At the SCAN0 level, Cs₂CAs₂ [I4/mmm] shows a theoretical smallest direct gap of 2.919 eV and a median energy of the optical transitions of 5.448 eV. According to r2SCAN meta-GGA, Bi2SbS4 [Imma] (+1% uniaxial strain along [100]) has a volume of 26.6 Å³ per atom. At the SCAN level, PtPdSi₂ [P2₁/m] ((010) plane strained biaxially by +3.6%) shows a density of states within about 0.2 eV of the Fermi level of 0.268 states/eV per atom. According to SevenNet-0 (machine-learned potential), Ga7As6Sb [R3m] (remark: without LO-TO splitting) has a top optical phonon of 220 cm⁻¹. At the r²SCAN+D3(BJ) level, C₈H₆N₂O₂S₄ [P1̄] shows a theoretical band gap of 1.29 eV. According to HSE06 hybrid DFT, TiFeSe₂F₂ [Pm] has a largest spin moment on one atom of 3.531 μB. At the DFT (PBEsol) level, Sc3Li4 [I4/mmm] shows an elastic constant C33 of 37.72 GPa, an elastic constant C44 of 24.51 GPa, a Poisson's ratio (Hill average) of 0.247, a longitudinal speed of sound in a polycrystal of 5.337 km/s, a transverse speed of sound in a polycrystal of 3.093 km/s and an elastic Debye temperature of 372.7 K. At the PBEsol+DMFT level, Nb2IrCo [R-3m] shows a largest lasting moment of a d shell in the paramagnet of 0.883 μB, a largest instantaneous moment of a d shell of 1.746 μB and a mass enhancement of the quasiparticles of 1.659.